First-principles data

1. Na2YBiO4 in P2/m: DFT-r2SCAN energy of formation -2.22 eV/atom